First-principles data

compound & symmetry & method & remark & result \\
\hline
Ba₈Ni₆N₇ & C2/c, no. 15 & DFT (r2SCAN) & - & magnetisation 0.026 T \\
MnNb₂Se₆ & C2/m, no. 12 & r2SCAN+rVV10 & - & formation energy -0.84 eV/atom \\
SrLa5Te6 & C2/m & r2SCAN+rVV10 & - & electrons per atom (filled shells, La 5d) 2.2; electrons per atom (filled shells, La 4f) 0.2; band centre from the Fermi level (filled shells, La 4f) -2.06 eV; electrons per atom (filled shells, Te 5s) 1.6; band centre from the Fermi level (filled shells, Te 5s) -12.24 eV; electrons per atom (filled shells, Te 5p) 4.5 \\
B2 ErZn & - & DFT (r2SCAN) & - & elastic constant (C11) 104 GPa; elastic constant (C12) 53.9 GPa; elastic constant (C44) 53.2 GPa \\
Pd₄Ag₃Sb & I4/mmm, no. 139 & DFT (r2SCAN) & - & states at Fermi level with spin-orbit coupling 0.31 per eV per atom \\
C₁₆H₁₇ClN₂O₃ & P-1, no. 2 & r2SCAN+rVV10 shifted to the HSE06 gap & - & onset of direct absorption at 1 per μm 3.09 eV; theoretical onset above band gap 0.14 eV; onset of direct absorption at 10 per μm 3.48 eV; direct absorption at 589 nm 0.00 per μm; efficiency of an ideal solar cell 0.5 μm thick by direct absorption 2.7 % \\
Ti₄CoSb₂ & I4/mcm, no. 140 & DFT (r2SCAN) & - & states at the Fermi level 0.45 per eV per atom \\
C₁₂H₇LaN₂O₇ & Cc, no. 9 & r2SCAN+rVV10 & - & hole mass (along b) 5.5 m_e; hole mass (at 3° from c) 14 m_e \\
Ca₃PdSn₅ & P-62m, no. 189 & DFT (r2SCAN) & metallic, and in good metals electrons carry most of the heat & bulk over shear modulus 3.18; longitudinal sound speed 3.60 km/s; transverse sound speed 1.69 km/s; mean sound speed 1.91 km/s; Debye temperature 191 K; minimum lattice thermal conductivity 0.44 W/(m K) \\
Rb2Tl2PbCl6 & C2/m & r2SCAN shifted to the HSE06 gap + SOC & - & onset of direct absorption at 1 per μm 3.76 eV; theoretical onset above band gap 0.13 eV; onset of direct absorption at 10 per μm 3.88 eV; direct absorption at 589 nm 0.00 per μm; efficiency of an ideal solar cell 0.5 μm thick by direct absorption 0.3 % \\
Li4TeO5 & P-1 & r2SCAN + SOC & - & valence spin splitting 0.00 meV; valence spin splitting coefficient α 0.00 eV Å; conduction spin splitting 0.00 meV; conduction spin splitting coefficient α 0.00 eV Å \\
Y₃RuN & Cmcm, no. 63 & DFT (r2SCAN) & - & elastic constant (C44) 18.2 GPa; elastic constant (C55) 52.5 GPa; elastic constant (C66) 43.0 GPa \\
C₁₅H₁₃HgNOS₂ & Cc, no. 9 & r2SCAN+rVV10 & - & electrons per atom (filled shells, N 2p) 3.5; band centre from the valence band top (filled shells, N 2p) -4.38 eV; electrons per atom (filled shells, H 1s) 0.7; band centre from the valence band top (filled shells, H 1s) -6.21 eV; electrons per atom (filled shells, Hg 5d) 9.8; band centre from the valence band top (filled shells, Hg 5d) -6.14 eV \\
CaFe4Al8 & I4/mmm & DFT (r2SCAN) & - & nearest neighbours (Fe–Fe) 2.52 Å; nearest neighbours (Fe–Al) 2.53 Å; nearest neighbours (Ca–Al) 2.96 Å \\
K₂P₂O₅F₂ & C2/c, no. 15 & r2SCAN + SOC & - & valence spin splitting 0.00 meV; valence spin splitting coefficient α 0.00 eV Å; conduction spin splitting 0.00 meV; conduction spin splitting coefficient α 0.00 eV Å \\
LaCu₃S₃ & P-31m, no. 162 & r2SCAN shifted to the HSE06 gap & - & theoretical onset above band gap 0.51 eV; onset of direct absorption at 10 per μm 2.64 eV; direct absorption at 589 nm 0.00 per μm; efficiency of an ideal solar cell 0.5 μm thick by direct absorption 9.5 % \\